First-principles data

crystal, case, method, remark, ⁷¹Ga quadrupole coupling constant (C_Q) [MHz]
InGaZnO4 in the amorphous state, "Ga atom (bonded to 5 O; 3.66 Å from the defect) at an O vacancy (charge +2; the missing O was bonded to 1 In, 1 Ga and 1 Zn; nearest metals In at 2.1 Å, Zn at 2.2 Å, Ga at 2.4 Å, Zn at 2.9 Å and Zn at 3.0 Å)", LAK on r2SCAN geometries, "such values missed their lab check; a learned potential made the glass; the sign means little, as η is near 1", -17.1